Crystal  Space group  System  Theory  Remark  Result
Au<sub>3</sub>In<sub>2</sub>Sb(010)  Cmcm, no. 63  11.1-Å-thick slab  PBEsol  -  γ<sub>surf</sub> 0.72 J/m²
C15 TiCo<sub>2</sub>  Fd-3m, no. 227  Nb<sub>Co</sub>, 1/16 substitution  r2SCAN  -  length of lattice vector a 6.656 Å; doped-site bond distance d<sub>avg</sub>, averaged over the 6 nearest neighbours 2.385 Å; ΔV/V (per-atom volumes) 3.572 %
Mg3SSe2  Cc  (010) surface, 12.4 Å film  HSE06  -  mean nearest-neighbour distance 2.454 Å; z<sub>max</sub> − z<sub>min</sub> of the slab's atomic positions 10.64 Å; shortest interatomic distance 2.360 Å
Ti<sub>4</sub>Nb<sub>4</sub>Zn(100)  I4/mmm, no. 139  18.7-Å-thick slab  HSE06  doubtful: it includes the strain energy of another functional's geometry  γ<sub>surf</sub> 2.15 J/m²